Relaxed structures from a DFT study of Cr on Si's site at the C core of the basal 90° Shockley partial in SiC (P63mc)

They can include metastable forms and reference structures, such as a clean host or a free molecule. Learned potentials proposed many of the starting structures, and made any amorphous part.

The defect in the dipole's cell (C448CrSi447, net moment 2 μB), relaxed in r2SCAN:
896
Lattice="19.5304 -20.1947 -1.4829 17.7455 20.1947 1.5496 0 0 12.3107" pbc="T T T"
C 7.009 -2.98 -0.084
Si 5.331 -2.255 -0.105
C 19.1 -17.97 -0.038
Si 20.897 -17.346 -0.039
C 20.982 -15.451 -0.014
C 15.688 -15.425 -0.016
Si 17.462 -14.802 -0.011
Si 22.774 -14.827 -0.008
C 17.499 -12.908 0.012
C 22.814 -12.921 0.02
Si 15.736 -12.276 0.013
Si 21.041 -12.286 0.019
Si 26.387 -12.311 0.043
C 10.429 -10.416 0.024
C 15.736 -10.397 0.033
C 21.052 -10.391 0.039
Si 13.963 -9.779 0.033
Si 19.272 -9.76 0.04
Si 24.618 -9.746 0.048
C 8.648 -7.951 0.006
Si 10.42 -7.356 0.039
C 31.812 -5.316 0.026
Si 6.933 -4.853 -0.033
Si 28.179 -4.575 0.036
C 33.735 -2.811 -0.01
C 28.169 -2.601 0.001
Si 31.967 -2.15 -0.025
C 26.398 -10.394 0.051
C 13.941 -7.9 0.053
C 19.25 -7.863 0.061
C 24.615 -7.83 0.065
C 29.973 -7.824 0.051
Si 15.696 -7.259 0.062
Si 21.022 -7.23 0.067
Si 26.399 -7.177 0.066
C 10.412 -5.507 0.064
C 15.645 -5.375 0.087
C 20.968 -5.339 0.089
C 26.383 -5.255 0.081
Si 12.139 -4.819 0.087
Si 17.392 -4.727 0.093
Si 22.738 -4.693 0.096
C 12.084 -2.933 0.136
C 17.278 -2.835 0.117
C 22.621 -2.799 0.126
Si 15.482 -2.219 0.128
Si 20.794 -2.187 0.121
Si 26.225 -2.075 0.133
C 20.578 -0.304 0.141
Si 18.772 0.323 0.131
Si 10.32 -2.407 0.16
C 15.257 -0.334 0.156
Si 13.43 0.28 0.202
Si 24.048 0.369 0.197
C 25.842 -0.22 0.301
C 9.896 -0.572 0.461
C 8.304 -0.56 1.102
C 29.62 -0.195 1.302
C 4.433 -2.879 1.445
Si 7.886 -2.393 1.442
Si 2.71 -2.215 1.448
C 2.925 -0.32 1.407
Si 4.75 0.291 1.361
Si 31.41 0.386 1.423
C 4.916 2.183 1.417
Si 6.753 2.767 1.423
Si 18.243 -17.333 1.504
C 23.655 -15.471 1.527
C 18.327 -15.441 1.525
Si 14.833 -14.777 1.526
Si 20.109 -14.812 1.529
C 14.857 -12.894 1.548
Si 7.766 -7.35 1.538
C 7.779 -5.494 1.521
C 30.998 -2.759 1.528
Si 34.668 -2.185 1.523
Si 29.208 -2.05 1.499
C 34.878 -0.292 1.486
Si 36.681 0.333 1.497
C 31.586 2.275 1.496
Si 33.359 2.882 1.509
Si 28.166 3.021 1.525
C 6.814 4.677 1.487
C 28.179 4.869 1.54
Si 29.948 5.451 1.538
C 12.207 9.78 1.55
Si 10.43 10.439 1.543
C 15.8 12.31 1.529
C 21.099 12.283 1.533
Si 17.584 12.932 1.526
Si 22.871 12.886 1.535
Si 12.242 12.975 1.527
C 17.643 14.824 1.504
C 22.907 14.762 1.51
Si 14.098 15.485 1.501
Si 19.433 15.451 1.499
C 19.552 17.348 1.467
Si 17.809 17.995 1.467
C 20.151 -12.913 1.553
C 25.487 -12.944 1.575
Si 13.091 -12.272 1.55
Si 18.383 -12.283 1.554
Si 23.712 -12.294 1.565
C 13.088 -10.406 1.568
C 18.388 -10.394 1.575
C 23.725 -10.389 1.583
Si 11.313 -9.806 1.566
Si 16.613 -9.765 1.576
Si 21.942 -9.754 1.583
Si 27.291 -9.746 1.593
C 11.302 -7.945 1.578
C 16.588 -7.875 1.597
C 21.928 -7.85 1.602
C 27.296 -7.818 1.601
Si 13.054 -7.298 1.594
Si 18.352 -7.243 1.603
Si 23.707 -7.209 1.607
Si 29.079 -7.17 1.589
C 13.019 -5.424 1.621
C 18.295 -5.355 1.627
C 23.665 -5.31 1.628
C 29.092 -5.235 1.576
Si 9.541 -4.916 1.604
Si 14.752 -4.752 1.631
Si 20.054 -4.714 1.633
Si 30.924 -4.659 1.562
Si 25.445 -4.645 1.631
C 10.54 2.08 1.622
C 21.251 2.229 1.647
C 26.431 2.39 1.639
Si 17.706 2.837 1.642
Si 22.989 2.877 1.646
C 12.244 4.676 1.603
C 17.618 4.726 1.612
C 22.922 4.761 1.611
Si 8.622 5.292 1.553
Si 14.027 5.335 1.603
Si 19.382 5.365 1.608
Si 24.665 5.431 1.596
C 8.633 7.226 1.55
C 13.995 7.242 1.578
C 19.341 7.258 1.583
C 24.644 7.301 1.578
C 29.954 7.32 1.558
Si 12.206 7.866 1.569
Si 17.56 7.88 1.579
Si 22.87 7.894 1.579
Si 28.18 7.921 1.562
C 17.551 9.771 1.557
C 22.857 9.766 1.563
Si 15.777 10.408 1.55
Si 21.089 10.397 1.556
Si 26.397 10.38 1.566
C 9.556 -3.085 1.67
C 14.653 -2.859 1.665
C 19.935 -2.821 1.657
C 25.351 -2.745 1.669
Si 12.869 -2.261 1.685
Si 18.127 -2.201 1.658
Si 23.487 -2.157 1.67
C 17.923 -0.316 1.672
C 23.22 -0.279 1.722
Si 16.11 0.309 1.685
Si 21.42 0.338 1.683
C 15.944 2.202 1.652
Si 12.322 2.777 1.652
C 12.58 -0.377 1.769
Si 10.709 0.184 1.903
Si 26.624 0.544 1.883
Si 7.466 0.195 2.742
Si 28.832 0.548 2.805
C 5.604 -0.372 2.872
C 7.594 2.077 2.947
C 19.1 -17.97 3.04
Si 20.898 -17.346 3.04
Si 6.933 -4.853 3.045
C 7.007 -2.98 2.994
Si 5.325 -2.26 2.973
C 32.236 -0.263 2.975
Si 2.069 0.32 2.956
Si 34.034 0.349 3.02
C 2.235 2.212 2.978
C 34.204 2.239 3.046
C 29.008 2.395 3.042
Si 4.048 2.826 2.972
Si 30.767 2.943 3.043
Si 5.928 5.333 3.03
C 14.975 14.841 3.044
C 20.287 14.806 3.043
Si 22.068 15.42 3.04
Si 16.777 15.465 3.039
C 16.894 17.363 3.012
C 20.982 -15.451 3.064
C 15.688 -15.425 3.061
Si 17.462 -14.801 3.067
Si 22.775 -14.827 3.071
C 17.499 -12.908 3.089
C 22.814 -12.921 3.098
Si 15.736 -12.276 3.091
Si 21.041 -12.286 3.097
Si 26.387 -12.313 3.122
C 10.429 -10.415 3.102
C 15.736 -10.396 3.111
C 21.052 -10.391 3.117
C 26.398 -10.395 3.128
Si 13.963 -9.779 3.111
Si 19.272 -9.76 3.118
Si 24.619 -9.747 3.126
C 8.648 -7.951 3.083
C 13.941 -7.9 3.13
C 19.25 -7.863 3.139
C 24.615 -7.83 3.142
C 29.973 -7.824 3.129
Si 10.42 -7.356 3.116
Si 15.696 -7.259 3.139
Si 21.022 -7.231 3.144
Si 26.399 -7.177 3.144
C 10.412 -5.507 3.141
C 31.812 -5.316 3.104
Si 28.179 -4.575 3.113
C 33.735 -2.811 3.068
C 28.169 -2.601 3.078
Si 31.967 -2.15 3.053
C 9.53 4.67 3.108
C 14.94 4.711 3.149
C 25.546 4.832 3.136
C 30.812 4.817 3.071
Si 11.327 5.298 3.131
Si 16.713 5.354 3.146
Si 22.032 5.382 3.146
Si 27.301 5.466 3.09
C 11.315 7.225 3.11
C 16.673 7.253 3.121
C 21.997 7.267 3.122
C 27.295 7.327 3.1
Si 9.531 7.864 3.093
Si 14.887 7.874 3.115
Si 20.221 7.883 3.119
Si 25.52 7.913 3.113
C 9.537 9.789 3.082
C 14.883 9.773 3.093
C 20.208 9.767 3.098
C 25.511 9.773 3.106
Si 13.105 10.418 3.086
Si 18.438 10.404 3.092
Si 23.738 10.386 3.099
C 13.127 12.329 3.069
C 18.457 12.299 3.069
C 23.739 12.259 3.079
Si 14.92 12.945 3.065
Si 20.233 12.918 3.068
C 15.645 -5.376 3.165
C 20.968 -5.339 3.167
C 26.383 -5.256 3.158
Si 12.139 -4.819 3.164
Si 17.393 -4.728 3.17
Si 22.738 -4.693 3.174
C 12.084 -2.933 3.214
C 17.279 -2.835 3.195
C 22.621 -2.799 3.204
Si 10.32 -2.405 3.238
Si 15.484 -2.22 3.205
Si 20.794 -2.187 3.199
Si 26.225 -2.075 3.21
C 15.26 -0.335 3.233
C 20.578 -0.304 3.218
Si 18.772 0.323 3.209
C 13.258 2.169 3.203
C 18.609 2.215 3.185
C 23.868 2.26 3.191
Cr 9.525 2.656 3.169
Si 15.029 2.818 3.186
Si 20.36 2.851 3.181
Si 25.571 2.97 3.175
C 20.278 4.737 3.152
Si 13.434 0.277 3.281
Si 24.048 0.369 3.274
C 25.842 -0.22 3.379
C 9.894 -0.566 3.545
C 8.307 -0.555 4.174
C 29.62 -0.195 4.379
Si 4.753 0.29 4.44
C 4.433 -2.878 4.525
Si 7.888 -2.39 4.519
Si 2.71 -2.215 4.527
C 2.926 -0.319 4.487
Si 31.41 0.386 4.501
C 4.924 2.183 4.507
Si 6.765 2.768 4.509
C 19.552 17.348 4.545
Si 17.809 17.995 4.545
C 18.004 19.891 4.518
Si 18.243 -17.333 4.581
C 23.655 -15.471 4.606
C 18.327 -15.441 4.602
Si 14.832 -14.777 4.604
Si 20.109 -14.812 4.607
C 14.857 -12.894 4.626
C 20.15 -12.913 4.631
Si 13.091 -12.272 4.628
Si 18.382 -12.283 4.632
Si 23.711 -12.294 4.643
C 13.088 -10.405 4.646
Si 11.313 -9.806 4.644
Si 7.767 -7.35 4.616
C 7.779 -5.495 4.599
Si 30.924 -4.659 4.64
C 30.998 -2.758 4.606
Si 34.668 -2.185 4.6
Si 29.208 -2.05 4.577
C 34.878 -0.291 4.564
Si 36.681 0.333 4.575
C 31.585 2.275 4.574
Si 33.359 2.882 4.587
Si 28.166 3.021 4.602
C 6.817 4.677 4.568
C 28.179 4.869 4.618
Si 8.625 5.288 4.638
Si 29.948 5.451 4.615
C 8.634 7.224 4.634
C 29.954 7.32 4.636
Si 12.206 7.866 4.647
Si 28.18 7.921 4.64
C 12.207 9.78 4.628
C 17.551 9.771 4.635
C 22.857 9.766 4.64
Si 10.43 10.439 4.62
Si 15.777 10.408 4.628
Si 21.089 10.397 4.634
Si 26.397 10.38 4.644
C 15.8 12.31 4.607
C 21.099 12.283 4.611
Si 17.584 12.931 4.604
Si 22.871 12.887 4.612
Si 12.242 12.975 4.605
C 17.643 14.824 4.582
C 22.907 14.763 4.588
Si 14.098 15.485 4.579
Si 19.433 15.451 4.577
C 25.487 -12.945 4.653
C 18.388 -10.394 4.653
C 23.725 -10.389 4.66
Si 16.613 -9.765 4.654
Si 21.942 -9.754 4.66
Si 27.291 -9.746 4.671
C 11.302 -7.945 4.655
C 16.588 -7.875 4.675
C 21.928 -7.85 4.68
C 27.296 -7.818 4.679
Si 13.054 -7.298 4.671
Si 18.352 -7.243 4.681
Si 23.707 -7.209 4.685
Si 29.079 -7.17 4.666
C 13.019 -5.425 4.699
C 18.295 -5.355 4.705
C 23.665 -5.31 4.706
C 29.092 -5.235 4.654
Si 9.541 -4.917 4.681
Si 14.754 -4.754 4.709
Si 20.054 -4.714 4.71
Si 25.445 -4.645 4.709
C 9.556 -3.086 4.747
C 14.655 -2.862 4.742
C 19.935 -2.821 4.735
C 25.351 -2.745 4.746
Si 18.127 -2.202 4.736
Si 23.487 -2.157 4.747
C 17.923 -0.317 4.75
C 15.945 2.202 4.731
C 21.251 2.229 4.725
C 26.431 2.39 4.716
Si 12.328 2.769 4.735
Si 17.706 2.837 4.72
Si 22.988 2.877 4.724
C 12.243 4.672 4.682
C 17.618 4.726 4.69
C 22.922 4.761 4.689
Si 14.025 5.333 4.682
Si 19.382 5.365 4.686
Si 24.665 5.431 4.674
C 13.995 7.241 4.657
C 19.341 7.258 4.661
C 24.644 7.301 4.655
Si 17.56 7.88 4.656
Si 22.87 7.894 4.657
Si 12.873 -2.265 4.763
C 12.59 -0.387 4.847
C 23.22 -0.279 4.8
Si 16.111 0.309 4.763
Si 21.42 0.338 4.761
C 10.574 2.053 4.791
Si 10.727 0.171 4.991
Si 26.624 0.544 4.961
Si 7.493 0.206 5.82
C 5.619 -0.36 5.949
Si 28.832 0.548 5.883
Si 2.07 0.321 6.034
C 7.688 2.105 6.036
C 19.1 -17.97 6.118
Si 20.897 -17.345 6.117
C 20.982 -15.451 6.142
C 15.688 -15.425 6.139
Si 17.462 -14.801 6.144
Si 22.774 -14.826 6.148
Si 6.934 -4.853 6.123
C 7.01 -2.979 6.071
C 33.735 -2.811 6.146
Si 5.331 -2.254 6.05
Si 31.967 -2.15 6.131
C 32.236 -0.263 6.053
Si 34.034 0.349 6.097
C 2.235 2.213 6.058
C 34.204 2.239 6.123
C 29.008 2.395 6.119
Si 4.049 2.826 6.053
Si 30.767 2.943 6.121
C 30.812 4.817 6.149
Si 5.928 5.333 6.108
C 13.127 12.329 6.147
C 18.457 12.299 6.147
Si 14.92 12.945 6.142
Si 20.234 12.918 6.145
C 14.975 14.841 6.122
C 20.288 14.806 6.121
Si 22.068 15.42 6.119
Si 16.777 15.465 6.117
C 16.894 17.363 6.09
C 17.499 -12.908 6.167
C 22.814 -12.921 6.176
Si 15.736 -12.276 6.168
Si 21.041 -12.286 6.174
Si 26.389 -12.314 6.199
C 10.429 -10.415 6.179
C 15.736 -10.396 6.188
C 21.052 -10.391 6.195
C 26.399 -10.396 6.206
Si 13.963 -9.779 6.189
Si 19.272 -9.76 6.196
Si 24.619 -9.747 6.204
C 8.648 -7.951 6.161
C 13.941 -7.9 6.208
C 19.25 -7.863 6.217
C 24.615 -7.83 6.22
C 29.973 -7.824 6.206
Si 10.42 -7.357 6.194
Si 15.696 -7.259 6.217
Si 21.022 -7.231 6.222
Si 26.399 -7.177 6.221
C 10.412 -5.507 6.219
C 15.645 -5.376 6.243
C 20.968 -5.339 6.244
C 26.383 -5.256 6.236
C 31.812 -5.316 6.181
Si 12.139 -4.82 6.242
Si 17.393 -4.728 6.248
Si 28.179 -4.575 6.191
C 28.169 -2.601 6.156
Si 9.551 2.693 6.22
C 9.53 4.626 6.194
C 14.94 4.711 6.228
C 20.278 4.737 6.23
C 25.546 4.832 6.214
Si 11.323 5.296 6.209
Si 16.713 5.354 6.224
Si 22.032 5.382 6.224
Si 27.301 5.466 6.168
C 11.311 7.22 6.187
C 16.673 7.253 6.199
C 21.997 7.267 6.2
C 27.295 7.327 6.177
Si 9.531 7.867 6.172
Si 14.886 7.873 6.193
Si 20.221 7.883 6.197
Si 25.52 7.913 6.19
C 9.537 9.79 6.16
C 14.883 9.773 6.171
C 20.208 9.767 6.176
C 25.511 9.773 6.184
Si 13.105 10.418 6.164
Si 18.438 10.404 6.17
Si 23.738 10.386 6.176
C 23.739 12.259 6.157
Si 22.738 -4.693 6.251
C 12.084 -2.936 6.291
C 17.279 -2.836 6.273
C 22.621 -2.799 6.282
Si 10.32 -2.412 6.317
Si 15.484 -2.22 6.283
Si 20.794 -2.187 6.277
Si 26.225 -2.075 6.288
C 15.261 -0.335 6.312
C 20.578 -0.304 6.296
Si 18.772 0.323 6.287
C 13.265 2.17 6.288
C 18.609 2.215 6.263
C 23.868 2.26 6.269
Si 15.031 2.819 6.268
Si 20.36 2.851 6.259
Si 25.571 2.97 6.253
Si 13.436 0.277 6.359
Si 24.048 0.369 6.352
C 25.842 -0.22 6.457
C 9.899 -0.581 6.618
C 8.311 -0.559 7.254
C 29.62 -0.195 7.457
Si 4.759 0.292 7.517
C 4.436 -2.876 7.602
Si 7.888 -2.392 7.597
Si 2.712 -2.214 7.604
C 2.93 -0.318 7.563
C 34.878 -0.291 7.641
Si 31.41 0.386 7.578
C 4.937 2.184 7.58
Si 6.778 2.768 7.588
C 6.82 4.677 7.645
C 19.552 17.349 7.623
Si 17.809 17.995 7.623
C 18.004 19.891 7.596
Si 18.242 -17.333 7.658
C 23.656 -15.471 7.683
C 18.327 -15.441 7.68
Si 14.832 -14.777 7.682
Si 20.108 -14.812 7.684
C 14.857 -12.894 7.704
C 20.15 -12.913 7.708
C 25.487 -12.944 7.73
Si 13.091 -12.272 7.706
Si 18.382 -12.283 7.71
Si 23.712 -12.294 7.72
C 13.088 -10.406 7.723
C 18.388 -10.394 7.73
C 23.725 -10.389 7.738
Si 11.313 -9.806 7.722
Si 16.613 -9.765 7.732
Si 21.942 -9.754 7.738
Si 27.291 -9.746 7.748
C 11.302 -7.945 7.733
Si 7.766 -7.351 7.694
Si 13.054 -7.298 7.749
Si 29.079 -7.17 7.744
C 7.778 -5.495 7.677
C 29.092 -5.235 7.731
Si 30.924 -4.659 7.717
C 30.998 -2.758 7.683
Si 34.668 -2.185 7.678
Si 29.208 -2.05 7.654
Si 36.681 0.333 7.653
C 31.585 2.275 7.652
Si 33.359 2.882 7.664
Si 28.166 3.021 7.68
C 28.179 4.869 7.696
Si 8.628 5.288 7.714
Si 29.948 5.451 7.693
C 8.636 7.22 7.709
C 13.993 7.24 7.734
C 19.341 7.258 7.739
C 24.644 7.301 7.733
C 29.954 7.32 7.714
Si 12.205 7.864 7.724
Si 17.56 7.88 7.734
Si 22.87 7.894 7.735
Si 28.18 7.921 7.718
C 12.207 9.779 7.705
C 17.551 9.771 7.712
C 22.857 9.766 7.718
Si 10.43 10.44 7.698
Si 15.777 10.408 7.706
Si 21.089 10.397 7.711
Si 26.397 10.38 7.721
C 15.8 12.31 7.685
C 21.099 12.283 7.689
Si 17.584 12.932 7.682
Si 22.871 12.886 7.69
Si 12.242 12.975 7.683
C 17.643 14.824 7.66
C 22.908 14.763 7.666
Si 14.098 15.485 7.657
Si 19.434 15.451 7.655
C 16.588 -7.875 7.753
C 21.928 -7.85 7.758
C 27.296 -7.818 7.756
Si 18.352 -7.243 7.759
Si 23.707 -7.209 7.762
C 13.019 -5.425 7.777
C 18.295 -5.355 7.782
C 23.665 -5.31 7.783
Si 9.541 -4.919 7.76
Si 14.752 -4.752 7.786
Si 20.054 -4.714 7.788
Si 25.445 -4.645 7.786
C 9.555 -3.089 7.826
C 14.652 -2.86 7.819
C 19.935 -2.821 7.813
C 25.351 -2.745 7.824
Si 12.868 -2.261 7.84
Si 18.127 -2.202 7.813
Si 23.487 -2.157 7.825
C 17.923 -0.316 7.828
Si 16.111 0.309 7.842
Si 21.42 0.338 7.839
C 10.513 2.084 7.815
C 15.946 2.202 7.811
C 21.251 2.229 7.803
C 26.431 2.39 7.794
Si 12.309 2.768 7.806
Si 17.706 2.837 7.799
Si 22.989 2.877 7.802
C 12.239 4.671 7.759
C 17.618 4.726 7.768
C 22.922 4.761 7.766
Si 14.023 5.331 7.759
Si 19.382 5.365 7.764
Si 24.665 5.431 7.752
C 12.58 -0.378 7.923
C 23.22 -0.279 7.877
Si 26.624 0.544 8.038
Si 10.707 0.184 8.054
Si 7.493 0.206 8.901
C 5.62 -0.36 9.028
Si 28.832 0.548 8.961
C 7.01 -2.979 9.149
Si 5.332 -2.254 9.128
C 32.236 -0.263 9.131
Si 2.071 0.321 9.111
C 7.684 2.105 9.119
C 2.238 2.213 9.133
Si 4.053 2.826 9.127
C 19.099 -17.97 9.194
Si 20.896 -17.345 9.192
C 20.981 -15.451 9.218
C 15.688 -15.425 9.216
Si 17.462 -14.801 9.222
Si 22.774 -14.826 9.225
C 17.499 -12.908 9.245
Si 15.736 -12.276 9.246
C 8.648 -7.952 9.239
Si 6.934 -4.853 9.201
C 33.735 -2.811 9.223
C 28.169 -2.601 9.234
Si 31.967 -2.15 9.208
Si 34.034 0.349 9.175
C 34.203 2.239 9.201
C 29.008 2.395 9.197
Si 30.767 2.943 9.198
C 30.812 4.817 9.226
Si 5.929 5.333 9.185
Si 27.301 5.466 9.246
Si 9.531 7.867 9.248
C 9.537 9.79 9.237
C 14.883 9.773 9.248
Si 13.105 10.417 9.241
Si 18.439 10.404 9.247
C 13.126 12.329 9.224
C 18.457 12.299 9.225
C 23.739 12.259 9.234
Si 14.92 12.945 9.22
Si 20.234 12.918 9.223
C 14.975 14.841 9.199
C 20.288 14.807 9.199
Si 22.069 15.422 9.196
Si 16.777 15.465 9.194
C 16.894 17.363 9.168
C 22.813 -12.921 9.253
Si 21.041 -12.286 9.252
Si 26.388 -12.312 9.276
C 10.429 -10.416 9.257
C 15.736 -10.397 9.266
C 21.052 -10.391 9.272
C 26.399 -10.395 9.284
Si 13.963 -9.779 9.267
Si 19.272 -9.76 9.274
Si 24.619 -9.747 9.281
C 13.941 -7.9 9.286
C 19.25 -7.863 9.294
C 24.615 -7.83 9.298
C 29.973 -7.824 9.284
Si 10.42 -7.357 9.272
Si 15.696 -7.259 9.295
Si 21.022 -7.23 9.3
Si 26.399 -7.177 9.299
C 10.412 -5.508 9.297
C 15.645 -5.375 9.321
C 20.968 -5.339 9.322
C 26.383 -5.256 9.314
C 31.812 -5.316 9.259
Si 12.139 -4.819 9.32
Si 17.392 -4.727 9.326
Si 22.738 -4.693 9.329
Si 28.179 -4.575 9.269
C 18.61 2.215 9.341
C 23.868 2.26 9.347
Si 9.543 2.695 9.297
Si 15.023 2.818 9.342
Si 20.36 2.851 9.337
Si 25.571 2.97 9.331
C 9.528 4.628 9.272
C 14.938 4.71 9.305
C 20.278 4.737 9.307
C 25.546 4.832 9.291
Si 11.322 5.297 9.288
Si 16.712 5.353 9.301
Si 22.032 5.382 9.301
C 11.311 7.221 9.265
C 16.672 7.252 9.276
C 21.997 7.267 9.277
C 27.295 7.327 9.255
Si 14.885 7.873 9.27
Si 20.221 7.883 9.274
Si 25.52 7.913 9.268
C 20.208 9.767 9.254
C 25.511 9.773 9.261
Si 23.738 10.386 9.254
C 12.084 -2.934 9.369
C 17.278 -2.835 9.351
C 22.621 -2.799 9.359
Si 10.32 -2.407 9.393
Si 15.482 -2.219 9.361
Si 20.794 -2.187 9.354
Si 26.225 -2.075 9.366
C 15.257 -0.334 9.389
C 20.578 -0.304 9.374
Si 13.429 0.279 9.436
Si 18.772 0.323 9.365
Si 24.048 0.369 9.43
C 13.248 2.171 9.359
C 25.842 -0.22 9.535
C 9.897 -0.574 9.691
C 8.309 -0.558 10.334
C 29.62 -0.195 10.535
C 2.929 -0.318 10.641
Si 4.757 0.293 10.594
Si 18.243 -17.333 10.736
C 4.435 -2.876 10.679
Si 7.889 -2.391 10.675
Si 2.711 -2.214 10.681
Si 29.208 -2.05 10.732
C 34.878 -0.292 10.718
Si 36.681 0.333 10.729
Si 31.41 0.386 10.656
C 4.934 2.184 10.657
C 31.585 2.275 10.729
Si 6.773 2.769 10.665
Si 33.359 2.882 10.742
C 6.819 4.678 10.723
C 17.643 14.824 10.737
C 22.908 14.763 10.744
Si 14.098 15.485 10.734
Si 19.434 15.452 10.732
C 19.553 17.349 10.7
Si 17.809 17.995 10.7
C 18.005 19.891 10.673
C 23.653 -15.47 10.759
C 18.327 -15.441 10.757
Si 14.833 -14.777 10.759
Si 20.109 -14.812 10.762
C 14.857 -12.894 10.781
C 20.151 -12.913 10.786
C 25.486 -12.943 10.807
Si 13.091 -12.272 10.784
Si 18.383 -12.283 10.787
Si 23.711 -12.294 10.798
C 13.088 -10.406 10.801
C 18.388 -10.394 10.808
C 23.724 -10.388 10.815
Si 11.313 -9.807 10.799
Si 16.613 -9.765 10.809
Si 21.942 -9.754 10.816
Si 27.291 -9.746 10.826
C 11.302 -7.945 10.811
C 16.588 -7.875 10.83
C 21.928 -7.85 10.835
C 27.296 -7.817 10.834
Si 7.767 -7.351 10.771
Si 13.054 -7.298 10.827
Si 18.352 -7.243 10.836
Si 23.707 -7.209 10.84
Si 29.079 -7.17 10.822
C 7.779 -5.495 10.754
C 29.092 -5.235 10.809
Si 9.541 -4.917 10.837
Si 30.924 -4.659 10.795
C 30.998 -2.759 10.761
Si 34.668 -2.185 10.756
Si 28.166 3.021 10.758
C 12.238 4.673 10.838
C 17.617 4.726 10.845
C 22.923 4.761 10.844
C 28.179 4.869 10.773
Si 8.625 5.291 10.79
Si 14.023 5.332 10.837
Si 19.382 5.365 10.841
Si 24.665 5.431 10.829
Si 29.948 5.451 10.771
C 8.635 7.222 10.785
C 13.993 7.24 10.812
C 19.341 7.258 10.816
C 24.644 7.301 10.811
C 29.954 7.32 10.791
Si 12.205 7.865 10.802
Si 17.56 7.88 10.812
Si 22.87 7.894 10.812
Si 28.18 7.921 10.795
C 12.207 9.779 10.783
C 17.551 9.771 10.79
C 22.857 9.766 10.796
Si 10.43 10.44 10.775
Si 15.777 10.408 10.783
Si 21.089 10.397 10.789
Si 26.397 10.38 10.799
C 15.8 12.31 10.762
C 21.1 12.283 10.766
Si 17.584 12.932 10.759
Si 22.871 12.887 10.768
Si 12.242 12.975 10.76
C 13.019 -5.424 10.855
C 18.295 -5.355 10.86
C 23.665 -5.31 10.861
Si 14.752 -4.752 10.864
Si 20.054 -4.714 10.866
Si 25.445 -4.645 10.864
C 9.556 -3.086 10.903
C 14.652 -2.859 10.897
C 19.935 -2.821 10.89
C 25.351 -2.746 10.902
Si 12.867 -2.259 10.918
Si 18.127 -2.201 10.891
Si 23.487 -2.157 10.903
C 17.922 -0.316 10.905
Si 16.109 0.309 10.918
Si 21.42 0.338 10.917
C 10.508 2.087 10.887
C 15.943 2.202 10.885
C 21.252 2.229 10.881
C 26.431 2.39 10.872
Si 12.305 2.77 10.885
Si 17.705 2.837 10.875
Si 22.989 2.877 10.879
C 12.577 -0.376 11.002
C 23.22 -0.279 10.955
Si 10.703 0.188 11.131
Si 26.624 0.544 11.116
Si 7.489 0.207 11.98
Si 28.832 0.548 12.038
C 5.617 -0.36 12.106
C 32.236 -0.263 12.208
Si 2.068 0.321 12.187
C 7.678 2.107 12.195
C 2.232 2.213 12.208
Si 4.044 2.827 12.2
C 16.894 17.363 12.245
Si 34.035 0.349 12.252
C 34.204 2.239 12.279
C 29.008 2.395 12.275
Si 30.767 2.943 12.276
C 9.527 4.633 12.346
C 30.812 4.817 12.304
Si 5.926 5.335 12.262
Si 27.301 5.466 12.323
C 11.311 7.222 12.343
C 27.295 7.327 12.333
Si 9.53 7.868 12.325
Si 14.886 7.874 12.347
Si 25.52 7.913 12.346
C 9.537 9.791 12.315
C 14.883 9.773 12.326
C 20.208 9.767 12.331
C 25.511 9.773 12.339
Si 13.105 10.418 12.319
Si 18.438 10.404 12.325
Si 23.738 10.386 12.332
C 13.127 12.33 12.302
C 18.457 12.299 12.302
C 23.739 12.259 12.312
Si 14.92 12.945 12.298
Si 20.234 12.918 12.301
C 14.975 14.841 12.277
C 20.288 14.807 12.276
Si 22.069 15.422 12.273
Si 16.777 15.465 12.272
C 13.255 2.172 12.433
C 18.609 2.215 12.418
C 23.868 2.26 12.425
Si 9.533 2.706 12.372
Si 15.027 2.819 12.418
Si 20.36 2.851 12.414
Si 25.571 2.97 12.409
C 14.94 4.711 12.382
C 20.278 4.737 12.385
C 25.546 4.832 12.369
Si 11.322 5.298 12.366
Si 16.713 5.354 12.378
Si 22.032 5.382 12.379
C 16.673 7.252 12.354
C 21.997 7.267 12.355
Si 20.221 7.883 12.352
C 18.003 19.891 13.75
